{"formula": "AgMnZnAsTe4", "sg": "I-4", "xc": "BEEF-vdW", "V/N [Å³ per atom]": 33.2}